Calculated properties

monoclinic Ca2NaIO6 (P2_1/c), absolute temperature 300 K; r²SCAN; phonon frequency at 50% of cumulative κ_lat (grain size 100 nm): 69 cm-1; phonon frequency at 90% of cumulative κ_lat (grain size 100 nm): 226 cm-1
Sr2Cu(PO4)2 (C2/m), at 600 K; r²SCAN; phonon frequency at 50% of cumulative κ_lat (grain size 100 nm): 70 cm-1; phonon frequency at 90% of cumulative κ_lat (grain size 100 nm): 442 cm-1